At the r2SCAN meta-GGA level, Sr$_6$TiRu$_3$TaO$_{18}$ (R3, #146) shows a mass per unit volume of 6.08 g/cm^3, an energy relative to competing phases of -4 meV atom⁻¹ and an E$_{coh}$ of 5.80 eV atom⁻¹. At the r2SCAN meta-GGA level, Co$_{12}$Pt$_4$N$_3$ (I4/mmm, #139) shows a mass per unit volume of 12.08 g/cm^3, an energy relative to competing phases of 70 meV atom⁻¹, an E$_{coh}$ of 4.97 eV atom⁻¹ and a total density of states (TDOS) at E$_F$ of 0.60 per eV per atom. At the r2SCAN meta-GGA level, Cr6Pt (C2/m) shows a mass per unit volume of 8.94 g/cm^3, an energy relative to competing phases of 29 meV atom⁻¹, an E$_{coh}$ of 3.91 eV atom⁻¹ and a total density of states (TDOS) at E$_F$ of 0.29 per eV per atom. According to r2SCAN meta-GGA, Hf4FeC3 (P63/mmc) has a mass per unit volume of 12.04 g/cm^3, an energy relative to competing phases of 174 meV atom⁻¹, an E$_{coh}$ of 7.34 eV atom⁻¹ and a total density of states (TDOS) at E$_F$ of 0.34 per eV per atom. At the r2SCAN meta-GGA level, calcite-type AlBO$_3$ shows a mass per unit volume of 3.60 g/cm^3 and an E$_{coh}$ of 6.62 eV atom⁻¹. At the r2SCAN meta-GGA level, Tl2Ge2S5 (C2/c) shows a mass per unit volume of 4.83 g/cm^3, an energy relative to competing phases of -23 meV atom⁻¹ and an E$_{coh}$ of 3.46 eV atom⁻¹. Experiment gives Tl2Ge2S5 (monoclinic) a density of 5.03 g/cm³ (X-ray density). At the r2SCAN meta-GGA level, CoGaGe$_2$ (I4/mmm, #139) shows a mass per unit volume of 7.25 g/cm^3, an energy relative to competing phases of 106 meV atom⁻¹, an E$_{coh}$ of 3.83 eV atom⁻¹ and a total density of states (TDOS) at E$_F$ of 0.44 per eV per atom. According to r2SCAN meta-GGA, ZnP$_4$ (P2$_1$/c, #14) has a mass per unit volume of 3.42 g/cm^3 and an E$_{coh}$ of 3.16 eV atom⁻¹. According to r2SCAN+rVV10, AuSbO (P$\bar{1}$, #2) has a mass per unit volume of 9.93 g/cm^3, an energy relative to competing phases of 68 meV atom⁻¹, an E$_{coh}$ of 3.90 eV atom⁻¹ and a total density of states (TDOS) at E$_F$ of 0.16 per eV per atom. At the r2SCAN+U level, Zn$_2$CoF$_6$ (Cmmm, #65) shows a mass per unit volume of 4.84 g/cm^3 and an energy relative to competing phases of 1 meV atom⁻¹. According to r2SCAN+rVV10, Y$_4$FeAs$_4$O (Pc, #7) has a mass per unit volume of 5.68 g/cm^3, an energy relative to competing phases of 57 meV atom⁻¹, an E$_{coh}$ of 5.57 eV atom⁻¹ and a total density of states (TDOS) at E$_F$ of 0.16 per eV per atom. At the r2SCAN meta-GGA level, ZrMoN$_2$ (P6$_3$/mmc, #194) shows a mass per unit volume of 8.13 g/cm^3, an E$_{coh}$ of 6.24 eV atom⁻¹ and a total density of states (TDOS) at E$_F$ of 0.232 per eV per atom. According to r2SCAN meta-GGA, Y2AgIn2 (P63/mmc) has a mass per unit volume of 6.53 g/cm^3, an energy relative to competing phases of 99 meV atom⁻¹, an E$_{coh}$ of 3.64 eV atom⁻¹ and a total density of states (TDOS) at E$_F$ of 0.50 per eV per atom. At the r2SCAN meta-GGA level, CuMgOF2 (P1) shows a mass per unit volume of 4.38 g/cm^3, an energy relative to competing phases of 52 meV atom⁻¹, an E$_{coh}$ of 4.60 eV atom⁻¹ and a total density of states (TDOS) at E$_F$ of 0.02 per eV per atom. At the r2SCAN meta-GGA level, TiCr2Ir3 (P2/c) shows a mass per unit volume of 14.35 g/cm^3, an energy relative to competing phases of 38 meV atom⁻¹, an E$_{coh}$ of 5.99 eV atom⁻¹ and a total density of states (TDOS) at E$_F$ of 0.69 per eV per atom. According to r2SCAN meta-GGA, Fe$_2$Ga$_3$Al$_5$ (P4/mmm, #123) has a mass per unit volume of 4.78 g/cm^3, an energy relative to competing phases of 147 meV atom⁻¹, an E$_{coh}$ of 3.60 eV atom⁻¹ and a total density of states (TDOS) at E$_F$ of 0.25 per eV per atom. At the r2SCAN+rVV10 level, ZrSn2Se6 (C2/c) shows a mass per unit volume of 5.25 g/cm^3, an energy relative to competing phases of 131 meV atom⁻¹ and an E$_{coh}$ of 3.92 eV atom⁻¹. At the HSE06+D3 level, K$_{13}$Cu$_{15}$Te$_{14}$ (P3, #143) shows a mass per unit volume of 4.85 g/cm^3 and an energy relative to competing phases of 35 meV atom⁻¹. According to r2SCAN meta-GGA, SrCO$_3$ (Cmcm, #63) has a mass per unit volume of 2.86 g/cm^3, an energy relative to competing phases of 138 meV atom⁻¹ and an E$_{coh}$ of 5.91 eV atom⁻¹. When SrCO3 (strontianite, Pnma) is measured, the density is 3.72 g/cm³ (specific gravity). At the r2SCAN+rVV10 level, AuNbSbTe$_4$ (R3m, #160) shows a mass per unit volume of 7.82 g/cm^3, an energy relative to competing phases of 109 meV atom⁻¹, an E$_{coh}$ of 3.54 eV atom⁻¹ and a total density of states (TDOS) at E$_F$ of 0.58 per eV per atom. At the r2SCAN+rVV10 level, 2H-VS2 (P63/mmc) shows a mass per unit volume of 3.62 g/cm^3, an energy relative to competing phases of 14 meV atom⁻¹ and an E$_{coh}$ of 4.75 eV atom⁻¹. At the r2SCAN meta-GGA level, defect chalcopyrite ZnGa$_2$Se$_4$ shows a mass per unit volume of 5.10 g/cm^3, an energy relative to competing phases of -26 meV atom⁻¹ and an E$_{coh}$ of 3.24 eV atom⁻¹. When it is measured, the density is 5.21 g/cm³ (defect chalcopyrite, structure type marked uncertain). According to r2SCAN+U, La2Cu2O5 (Cc) has a mass per unit volume of 6.74 g/cm^3 and an energy relative to competing phases of 72 meV atom⁻¹. According to r2SCAN meta-GGA, AuAlWO$_6$ (P222, #16) has a mass per unit volume of 8.31 g/cm^3, an energy relative to competing phases of 72 meV atom⁻¹ and an E$_{coh}$ of 5.47 eV atom⁻¹.